r2SCAN+rVV10 run on TiGaBiS5 (P2_1/m) finished: mass per unit volume = 4.37 g/cm^3, energy above the convex hull of competing phases = 69 meV/atom, energy of cohesion = 4.13 eV per atom
r2SCAN+U run on Ni6FeO7 (Amm2) finished: mass per unit volume = 6.62 g/cm^3